Within r2SCAN-D4//ωB97X-D3(BJ), the reactant complex of the gas-phase ligand exchange AlH(C2H5)2 + AlH3 → AlH2(C2H5) + AlH2(C2H5) (spin singlet) (remark: not checked against measurements) is found to have an enthalpy at 298 K relative to the separated reactants of -158.9 kJ/mol.
Within PW6B95-D3(BJ)//ωB97X-D3(BJ), the reactant complex of the gas-phase abstraction Ir(acac)3 + CH3 → Ir(CH3C(O)CHC(CH2)O)(acac)2 + CH4 (doublet; acac: acetylacetonate) (remark: not checked against measurements) is found to have an enthalpy at 298 K relative to the separated reactants of -7.7 kJ/mol.
Within PW6B95-D3(BJ)//ωB97X-D3(BJ), the product complex of the gas-phase abstraction Co(tmeda)Cl2 + OH → Co(CH3N(CH2)CH2CH2N(CH3)CH3)Cl2 + H2O (triplet; tmeda: tetramethylethylenediamine) (remark: not checked against measurements; spin-contaminated) is found to have an enthalpy at 298 K relative to the separated reactants of -187.1 kJ/mol.
Within ωB97M-V//ωB97X-D3(BJ), an intermediate of the gas-phase ligand exchange Sc(CH3)2Cl + Al(CH3)3 → Sc(CH3)3 + Al(CH3)2Cl (singlet, with both the old and the new bonds) (remark: not checked against measurements) is found to have an enthalpy at 298 K relative to the separated reactants of -138.2 kJ/mol.
Within r2SCAN-D4//ωB97X-D3(BJ), the reactant complex of the gas-phase abstraction Ni(dmap)2 + CH3 → Ni(CH3N(CH3)CH2CH(CH2)O)(dmap) + CH4 (doublet; dmap: 1-dimethylamino-2-propoxide) (remark: not checked against measurements) is found to have an enthalpy at 298 K relative to the separated reactants of -9.3 kJ/mol.
Within ωB97M-V//ωB97X-D3(BJ), an intermediate of the gas-phase reaction Si(OCH3)3(CH2CH2CH3) + Si(OH)(OSiH3)3 → Si(OH)(OCH3)2(CH2CH2CH3) + Si(OCH3)(OSiH3)3 (singlet, with both the old and the new bonds; second reactant: a molecular model of a lone silanol; surface modeled: silica) (remark: not checked against measurements) is found to have an enthalpy at 298 K relative to the separated reactants of 34.5 kJ/mol.
Within r2SCAN-D4//ωB97X-D3(BJ), the reactant adduct of the vapor-phase abstraction step RhH(PF3)4 + NH2 → Rh(PF3)4 + NH3 (doublet state) (remark: not checked against measurements) is found to have an enthalpy at 298 K relative to the separated reactants of -5.6 kJ/mol.
the reactant complex of the gas-phase protolysis BBr3 + CH3SH → BBr2SCH3 + HBr (singlet) was studied in PBE0-D3(BJ)//ωB97X-D3(BJ) (remark: not checked against measurements), where its enthalpy at 298 K relative to the separated reactants equals -58.3 kJ/mol.
Within r2SCAN-D4//ωB97X-D3(BJ), the reactant complex of the gas-phase abstraction Ru(CH2CHCH2)2(cod) + CH3 → Ru(cyclo[CH2CH2CHCHCH2CHCHCH])(CH2CHCH2)2 + CH4 (doublet; cod: 1,5-cyclooctadiene) (remark: not checked against measurements) is found to have an enthalpy at 298 K relative to the separated reactants of -3.0 kJ/mol.
the reactant complex of the gas-phase protolysis AlH(CH3)2 + HN(CH3)2 → AlH(N(CH3)2)(CH3) + CH4 (singlet) was studied in ωB97M-V//ωB97X-D3(BJ) (remark: not checked against measurements), where its enthalpy at 298 K relative to the separated reactants equals -121.7 kJ/mol.
the reactant complex of the gas-phase abstraction IrH(CO)4 + O → Ir(CO)4 + OH (triplet) was studied in r2SCAN-D4//ωB97X-D3(BJ) (remark: not checked against measurements; strong spin-orbit coupling is left out), where its enthalpy at 298 K relative to the separated reactants equals -46.2 kJ/mol.
an intermediate of the gas-phase ligand exchange Ru(CH2CHCH2)2(cod) + BH3 → RuH(CH2CHCH2)(cod) + BH2CH2CHCH2 (singlet, with both the old and the new bonds; cod: 1,5-cyclooctadiene) was studied in r2SCAN-D4//ωB97X-D3(BJ) (remark: not checked against measurements), where its enthalpy at 298 K relative to the separated reactants equals -87.9 kJ/mol.
Within r2SCAN-D4//ωB97X-D3(BJ), the reactant complex of the gas-phase abstraction Al(CH3CH(CH3)O)(CH3)2 + CF3 → Al(CH3CH(CH3)O)(CH2)(CH3) + CHF3 (doublet) (remark: not checked against measurements) is found to have an enthalpy at 298 K relative to the separated reactants of -22.9 kJ/mol.
the reactant complex of the gas-phase abstraction IrH(PF3)4 + H → Ir(PF3)4 + H2 (doublet) was studied in ωB97M-V//ωB97X-D3(BJ) (remark: not checked against measurements; strong spin-orbit coupling is left out), where its enthalpy at 298 K relative to the separated reactants equals 0.5 kJ/mol.
an intermediate of the gas-phase ligand exchange MgCp2 + Al(CH3)3 → Mg(CH3)Cp + Al(CH3)2Cp (in the singlet state, with the new bonds and those yet to be cleaved) was studied in PBE0-D3(BJ)//ωB97X-D3(BJ) (remark: not checked against measurements), where its enthalpy at 298 K relative to the separated reactants equals -43.8 kJ/mol.
the pre-reactive complex for the protonolysis reaction TaBr2F3 + HF → TaBrF4 + HBr in the gas phase (spin singlet) was studied in ωB97M-V//ωB97X-D3(BJ) (remark: not checked against measurements), where its enthalpy at 298 K relative to the separated reactants equals -36.5 kJ/mol.